With r²SCAN+rVV10 with HSE06 band edges, we obtain for Ia-3d Gd3Ga5O12(110) on F-43m SiC(110) (remark: 4f levels left out) a VBM of Gd3Ga5O12 relative to SiC of -2.37 eV and a CBM of Gd3Ga5O12 relative to SiC of 0.601 eV.
With r²SCAN+rVV10 with HSE06 band edges, we obtain for monolayer MoTe2 on Au(111) (remark: this method failed a lab check: a barrier's change between two contacts, against spectra) an n-type barrier height of 0.623 eV and a p-type barrier height of 0.753 eV.